Computed values

When Ta on Si's site at the C core of the basal 30° Shockley partial in SiC (P63mc) (4H polytype, Burgers vector 1/3⟨1-100⟩, line along ⟨11-20⟩, glide plane (0001), core structure: glide set, with its core atoms paired along the line, one defect per 12.3 Å of line) is calculated with r2SCAN, the distance from Ta to its nearest atom (at the core, charge +1) is 1.98 Å, the Löwdin charge of Ta (at the core, charge +1) is 1.27 e, the distance of its best site from the core's centre (charge +1) is 2.7 Å and the excess Voronoi volume of its best site in the clean core (charge +1) is 4.2 %.